Computed values

PET-MAD-S 1.6+D3(BJ) (machine-learned potential) gives Al4PAs2Sb (space group Aem2) a bulk elastic modulus of 66 GPa.

SevenNet-0 (machine-learned potential) gives As2Os2O7 (space group Fd-3m) a bulk elastic modulus of 233 GPa.